First-principles data

We ran HSE06 on Li<sub>3</sub>Nb<sub>4</sub> in P6/mmm, hexagonal and found that its volume is 16.7 Å³/atom.

When Zn<sub>6</sub>Fe in Fm-3m, cubic is calculated with r2SCAN (remark: doubtful), the largest spin moment on one atom is 2.100 μB.

We ran r²SCAN+D3(BJ) on C<sub>5</sub>H<sub>8</sub>NO<sub>3</sub>PTe in P2<sub>1</sub>/c, monoclinic and found that its energy of formation is -0.53 eV/atom.

When Ti3WCu2 in P4/mmm is calculated with r2SCAN, the density of states within about 0.2 eV of the Fermi level is 1.170 states/eV per atom, the shear modulus (Hill average) is 46.99 GPa, the Young's modulus (Hill average) is 127.8 GPa, the elastic constant C11 is 207.3 GPa, the elastic constant C12 is 134.4 GPa and the elastic constant C13 is 130.1 GPa.

We ran RPA@r²SCAN on Ag2Si3 in P-3m1 and found that its energy of formation is 0.51 eV/atom.

We ran PBEsol on BiSc<sub>4</sub>Se<sub>3</sub> in Pmmm, orthorhombic (uniaxially strained by -1.2% along [010]) and found that its density of states within about 0.2 eV of the Fermi level is 0.542 states/eV per atom, its energy relative to the unstrained cell is 1.949 meV/atom and its uniaxial stress, positive in tension is -2.387 GPa.

We ran PBEsol on YbAu3B2 in P6/mmm and found that its bulk modulus is 153 GPa.

When LiSeAsS in Cm, monoclinic is calculated with HSE06, the shortest distance from S to its first shell of neighbours is 2.176 Å and the longest distance from S to its first shell of neighbours is 2.176 Å.

When GaFeMnW in P-42m, tetragonal is calculated with MACE-MPA-0 (machine-learned potential), the shear modulus (Hill average) is 79.74 GPa, the Young's modulus (Hill average) is 209.3 GPa, the highest zone-centre vibration of the computed cell is 255.4 cm⁻¹, the energy relative to the F-43m order is 28.95 meV/atom, the Poisson's ratio (Hill average) is 0.313 and the longitudinal speed of sound in a polycrystal is 5.029 km/s.

When TaWIrNi5 in Amm2 is calculated with MACE-MPA-0 (machine-learned potential), the volume is 12.6 Å³/atom.

When Cu<sub>2</sub>CeSi<sub>2</sub> in I4/mmm, tetragonal (under an applied pressure of 12 GPa) is calculated with PBEsol, the lowest optical phonon at the zone centre (negative if imaginary) is 99.52 cm⁻¹.

We ran r²SCAN+D3(BJ) on Si<sub>6</sub>H<sub>14</sub>O<sub>5</sub> in C2, monoclinic (under an applied pressure of 3 GPa) and found that its density is 1.736 g/cm³, its mean distance to the nearest neighbour is 1.260 Å and its mean distance from the Si site to its first shell of neighbours is 1.482 Å.